Computed values

1. Sr2GeTe2S2 (space group P21/m): HSE06 + SOC undoped Seebeck coefficient with scattering by density of states (600 K) -207 μV/K, undoped Seebeck coefficient with scattering by density of states (900 K) -199 μV/K